1. NH2 on the (0001) face of ruthenium precovered by N,N′-dimethylacetamidinate at 3.1 per nm², 1.59 nm² cell, Me-amd: N,N'-dimethylacetamidinate: RPBE//rev-vdW-DF2 (remark: the same calculation in rev-vdW-DF2 missed its lab check on clean surfaces) ΔE_form (ref. NH3(g) and H2(g)) 0.28 eV
2. α-quartz silicon(IV) oxide (space group No. 154), point defect Ir_Si, charge -2, spin 1/2, about C1 symmetry, nucleus: Si with 4 O at 1.58 to 1.65 Å, 2.96 Å from the atom with the most spin: HSE06 hybrid DFT (remark: the isotropic part lacks core polarization) Si-29 contact hyperfine constant -10.4 MHz, anisotropic HF interaction constant b for ²⁹Si (defined by A∥ = a + 2b) -1.46 MHz
3. polar orthorhombic (Pca21) Hf0.5Zr0.5O2 with Sc on 9.38% of the cation sites and V on 9.38% of the cation sites, mechanically free, single Hf13Zr13Sc3V3O64 SQS, monodomain, long axis as 1, polarization as 3, sign of P taken from the fluorite reference: r2SCAN+rVV10 (remark: not checked against measurements) piezoelectric stress coefficient e31 -1.68 C m⁻², piezoelectric stress coefficient e32 -1.08 C m⁻², piezoelectric stress coefficient e15 -0.65 C m⁻², piezoelectric stress coefficient e24 0.34 C m⁻²
4. gas-phase ligand exchange Cu(iPr-amd) + SiCl4 → CuCl + SiCl3N(C(CH3)(NCH(CH3)2))(CH(CH3)2), iPr-amd: N,N'-diisopropylacetamidinate: ωB97X-D3(BJ) ΔS‡ (298 K, 1 bar, singlet path, vs. separated reactants) -194.6 J/(mol K), zero-point energy correction to the activation enthalpy from separated reactants (singlet pathway) 4.5 kJ mol⁻¹
5. clean (-111)-oriented monoclinic HfO2 surface, C atom (bonded to 3 H and N; C-N 1.43 Å) of intact adsorbed Ta(NMe2)5, adsorbed at an areal density of 0.76/nm²: r2SCAN+rVV10 (remark: partly dissociated, with a bond stretched by over 18%) d_min(C–H) 1.09 Å, maximum bond distance r_max(C–H) 1.10 Å, z coordinate relative to the highest non-hydrogen atom of the slab without adsorbate 1.6 Å
6. non-crystalline In–Ga–Zn oxide with [In]:[Ga]:[Zn] = 2:1:1, In atom (bonded to 6 O at 2.14 to 2.33 Å), quenched sample no. 8, free of defects: HSE06 on r2SCAN geometries (remark: such values missed their lab check, which had only other elements; a learned potential made the glass) ¹¹⁵In NQCC (C_Q) 222 MHz
7. alpha-beryllium monoxide, B_Be-H_i, charge 0, atom: B with 1 H at 1.14 Å and 3 O at 1.51 to 1.52 Å, part of the defect: PBEsol ΔSCF on r2SCAN geometries (remark: such values missed their lab check, which had only other elements) B 1s core-level binding energy shift relative to substitutional B on the Be site in charge state +1 -2.29 eV
8. non-crystalline HfO2 on top of a single MoS2 monolayer, O atom (bonded to 5 Hf at 2.13 to 2.79 Å; 2.3 Å from the defect's centre; 6.1 Å into the amorphous HfO2 from the other interface) at an O vacancy (charge +2; 6.1 Å into the amorphous HfO2 from the interface) in a stack: PBEsol ΔSCF on HSE06+D3(BJ) geometries (remark: atoms' shifts narrowly missed their lab check; one small model of the interface; includes a wider rearrangement of the stack) E_B(O 1s, with defect) − E_B(O 1s, same atom without defect) 0.40 eV, contribution of initial-state effects to the oxygen 1s XPS shift compared with the same atom without the defect 0.52 eV, contribution of final-state screening to the oxygen 1s XPS shift compared with the same atom without the defect -0.12 eV
9. slab of Si(110) whose top-layer atoms are each capped with one H, etch step (*Si)(*SiH)2Si• + BCl3(g) → (*Si)(*SiH)2SiCl + BCl2(g) (the dangling bond taking Cl from BCl3), cell area 1.25 nm²: transition-state theory on HSE06-D3(BJ)//r2SCAN+rVV10 with a CCSD(T) cluster correction (remark: this method missed its lab check on barriers; semilocal DFT tends to lower or remove radicals' barriers; the products lie above the transition state) base-10 logarithm of the reaction rate in s⁻¹ per unoccupied site, starting from the gaseous reactant at 1 Torr and 25 °C -12.3, base-10 logarithm of the reaction rate in s⁻¹ per unoccupied site, starting from the gaseous reactant at 1 Torr and 250 °C -6.0, base-10 logarithm of the reaction rate in s⁻¹ per unoccupied site, starting from the gaseous reactant at 1 Torr and 600 °C -2.5, log10 of the rate constant in s⁻¹ for passage from the adsorbed state through the TS at 25 °C -6.4, log10 of the rate constant in s⁻¹ for passage from the adsorbed state through the TS at 250 °C 1.7, log10 of the rate constant in s⁻¹ for passage from the adsorbed state through the TS at 600 °C 6.1
10. uncovered (110) face of molybdenum, band of the twist of CH2 bonded to C and Ru (mixed with the rock of CH2 bonded to C and Ru; the lower in wavenumber of 2 such; one mode per cell) at the reacting site after the step Ru(dmbd)(CO)3 → Ru(dmbd)(CO)2* + CO* (dmbd = 2,3-dimethylbutadiene), 1.1 nm² surface cell: DFT (PBEsol) (remark: such values missed their lab check in r2SCAN+rVV10; the product may have lower forms) harmonic frequency ω 728 cm⁻¹
11. surface reaction MoOI3_ads → MoI3_ads + O_ads on tetragonal MoSi2(110) terminated by both Mo and Si atoms: r2SCAN+rVV10//rev-vdW-DF2 (remark: this method puts whole depositions too far uphill) reaction energy with each species adsorbed separately 0.21 eV
12. vanadium(III) nitride (space group No. 187), vacancy-mediated Fe diffusion, substituting for V, as a complex with a vacant V site: r2SCAN meta-GGA net Bader charge of the Fe atom in the transition state 1.09 e, local magnetic moment on Fe in the transition state 2.89 Bohr magnetons, transition-state relaxation volume 1.2 Å³, d_min(Fe-N) at the TS 2.10 Å, d_min(Fe-V) at the TS 2.62 Å
13. amorphous In-Ga-Zn oxide (In:Ga:Zn = 2:1:2), Zn atom (neighbours O at 1.98, 2.02 and 2.07 Å; H at 1.67 Å; nearest metal Zn at 2.66 Å; 1.67 Å from the defect) at interstitial H (charge -1; as H on metal; nearest metals Zn at 1.7 Å, Zn at 1.7 Å, In at 3.2 Å, In at 3.2 Å and Zn at 3.5 Å): r2SCAN meta-GGA (remark: such values missed their lab check; a learned potential made the glass; usually not the lowest form at this charge) electric quadrupole interaction constant C_Q(⁶⁷Zn) -12.6 MHz, quadrupolar asymmetry parameter η_Q 0.70
14. fluorine substituting for oxygen in amorphous indium gallium oxide with In:Ga = 1:1, average over sites: DD-PBE0 (remark: a learned potential made the glass; not checked against measurements; the sites that gave a value needn't be typical) Fermi level, counted upwards from the conduction band minimum, at which the ion takes two electrons and parts into a neutral O vacancy and a distant ion (charge +1) 0.21 eV
15. Ti (space group P63/mmc), Na on Ti's site: r2SCAN meta-GGA (remark: not checked against measurements) Na defect formation energy (reference: elemental bulk Na) 2.46 eV
16. gallium zinc oxide (amorphous, 1 Ga per 1 Zn), O atom (of a hydroxyl; neighbours Ga at 1.85 Å (which has 4 O), Ga at 1.88 Å (4 O); H at 1.028 Å; 1.03 Å from the defect) at interstitial H (charge +1; as a hydroxyl; nearest metals Ga at 2.4 Å, Ga at 2.5 Å, Ga at 2.5 Å, Zn at 2.6 Å and Zn at 2.7 Å): LAK with a full core hole on r2SCAN geometries (remark: such values missed their lab check; a learned potential made the glass) O K-edge XANES onset shift (same atom, with defect minus without) 2.57 eV, shift of the intensity-weighted mean energy of the O K-edge absorption vs. the same atom with the defect absent 1.48 eV
17. decomposition of chemisorbed or physisorbed CHNH to surface-bound CNH and H on Al/Ru-terminated RuAl(110): harmonic transition-state theory on optB88-vdW//rev-vdW-DF2 (remark: the same calculation in rev-vdW-DF2 missed its lab check on barriers) lg(k_fwd/s⁻¹) at 200 °C 7.2, lg(k_fwd/s⁻¹) at 300 °C 8.6, lg(k_fwd/s⁻¹) at 400 °C 9.5, log10 of the reverse rate coefficient in s⁻¹ per surface site at 300 °C, for unit coverages of the reacting species 6.6
18. diamond (carbon), point defect Ag_C, charge +2, spin 1/2, about C3v symmetry, nucleus: Ag with 12 C at 1.89 to 2.56 Å, part of the defect, 1.89 Å from the atom with the most spin: HSE06 hybrid DFT (remark: transition-metal guests' couplings missed their lab check; the orbital term is left out, and may be large) b(¹⁰⁷Ag) (A∥ = a + 2b) -37.3 MHz
19. indium gallium oxide (amorphous, 1 In per 5 Ga), O atom (bonded to 4 Ga at 1.90 to 2.08 Å), quenched sample no. 7, free of defects: HSE06 on r2SCAN geometries (remark: such values missed their lab check; a learned potential made the glass) oxygen-17 quadrupolar coupling C_Q 2.36 MHz
20. gaseous GeH2F2, name: difluorogermane: binary-encounter-Bethe (BEB) theory on G0W0 levels//ωB97X-D3(BJ) (remark: not checked against measurements) electron energy at the ionization cross section maximum 96 eV
21. the gas-phase dissociative electron attachment e⁻ + NbCl4(OSiMe3) → NbCl3(OSiMe3) + Cl⁻: r2SCAN-D4//ωB97X-D3(BJ) (remark: not checked against measurements) 0 K thermochemical threshold energy -0.14 eV
22. the gas-phase dissociative ionization e⁻ + MoCl5(thf) → MoCl4(thf)⁺ + Cl + 2 e⁻, thf: tetrahydrofuran: r2SCAN-D4//ωB97X-D3(BJ) (remark: not checked against measurements) 0 K thermochemical threshold energy 9.82 eV
23. CH3NH2 on the Al/Cu-terminated (101) facet of the θ phase of CuAl2: optB88-vdW//rev-vdW-DF2 (remark: the same calculation in rev-vdW-DF2 missed its lab check on binding energies) harmonic Gibbs free energy of adsorption at 10 Pa and 200 °C 0.17 eV, harmonic Gibbs free energy of adsorption at 10 Pa and 300 °C 0.41 eV, harmonic Gibbs free energy of adsorption at 10 Pa and 400 °C 0.64 eV
24. Y–O bond cleavage in YCl2(H2O)-OY(OH)2(H2O) (a cluster model of Y2O3) by F⁻ in aqueous solution, microsolvated by 3 extra waters, 1 mol/L etchant, metal binds the entering ligand first: ωB97M-V/SMD//B3LYP-D4 (remark: this method missed its lab check; includes the metal's uptake of water; the metal may hold too few waters; forms with a further bridge, which can be much lower, were left out) free energy at 25 °C of the intermediate with the bond unbroken and a new non-aqua ligand on the metal centre, relative to the isolated reactants -119.8 kJ mol⁻¹, G(TS2) − G(separated reactants) for Y–O bond breaking with H transfer at 25 °C -65.8 kJ mol⁻¹, G_rel of the product complex (25 °C, reference: infinitely separated reactants) -77.3 kJ mol⁻¹
25. (223)-oriented nickel surface (space group No. 225), unreconstructed (111) vicinal: DFT (PBEsol) (remark: not checked against measurements) vacuum work function 5.01 eV [measured: Ni (fcc, Fm-3m): work function 5.15 eV]
26. Al(CH3)2Cl* dissociation to Al(CH3)2* and Cl* on the Al/Rh-terminated RhAl(110) surface with 15.8 preadsorbed Rh atoms per nm², supercell area of 1.01 nm²: optB88-vdW//rev-vdW-DF2 (remark: the same calculation in rev-vdW-DF2 missed its lab check on clean surfaces' barriers) saddle-point energy with respect to the gaseous reactant -2.16 eV, E_TS(covered) − E_TS(clean), both relative to the gas phase -0.71 eV
27. wurtzite GaN (space group P63mc), In on Ga's site next to interstitial F, charge 0, spin 1/2, about C1 symmetry, nucleus: In with 4 N at 2.12 to 2.14 Å, part of the defect, 3.44 Å from the atom with the most spin: PBEsol on HSE06 geometries (remark: this charge is never the stable one; the sign means little, as η is near 1) e²Qq/h of ¹¹⁵In 80.2 MHz
28. Si2N2O (space group Cmc21), C on N's site next to N on O's site, charge +1, spin 1/2, about C1 symmetry, nucleus: Si with 4 N at 1.69 to 1.87 Å, 1.87 Å from the atom with the most spin: r2SCAN on HSE06 geometries site spin magnetisation (Voronoi-cell integration) 0.002 electrons
29. ordered Hf0.5Zr0.5O2 (space group No. 7), point defect Sb_Hf, polar orthorhombic phase, Hf and Zr in alternate (001) planes, charge 0, spin 1/2, about C1 symmetry, nucleus: O with 2 Zr at 2.11 to 2.23 Å, 1 Hf at 2.19 Å and 1 Sb at 2.33 Å, 2.33 Å from the atom with the most spin: DD-PBE0 on HSE06 geometries (remark: this charge is never the stable one) a_iso(¹⁷O) -50.2 MHz, anisotropic part b of the ¹⁷O hyperfine interaction (A∥ = a_iso + 2b) -14.5 MHz, electric quadrupole interaction constant eQV_zz/h of O-17 -2.20 MHz, site spin magnetisation (Voronoi-cell integration) 0.098 electrons
30. aqueous-phase scission of the silicon–germanium bond in SiH2(GeH3)-GeH3 (a molecular model for SiGe) by the HF2⁻ ion, 4 extra explicit H2O, [etchant] = 1 M, associative pathway: ωB97M-V/C-PCM//B3LYP-D4 (remark: this method missed its lab check; the change with temperature is unreliable; ωB97M-V's barriers for Ge and SiGe are far above those from measured etch rates) log10 k (Eyring, per bond, k in s⁻¹, 80 °C, 1 M etchant) -0.8
31. reaction Ni(iPr-amd)2(g) + Al(CH3)3(g) → NiAl(s) + HiPr-amd(g) + CH3CHCH2(g) + 5/3 CH3CCH(g) + CH3CN(g) + HCN(g) + 25/6 H2(g), HiPr-amd: N,N'-diisopropylacetamidine, iPr-amd: N,N'-diisopropylacetamidinate: rev-vdW-DF2 (remark: this method missed its lab check, putting depositions too far uphill) electronic reaction energy ΔE_r 5.88 eV, Gibbs reaction energy at 200 °C, all gases at 1 bar each -0.61 eV, Gibbs reaction energy at 300 °C, all gases at 1 bar each -1.73 eV, Gibbs reaction energy at 400 °C, all gases at 1 bar each -2.86 eV
32. non-crystalline In–Ga–Zn oxide with [In]:[Ga]:[Zn] = 1:4:1, O atom (bonded to 1 In and 2 Ga at 1.84 to 2.05 Å), quenched sample no. 8, free of defects: HSE06 on r2SCAN geometries (remark: such values missed their lab check; a learned potential made the glass) oxygen-17 quadrupolar coupling C_Q 5.22 MHz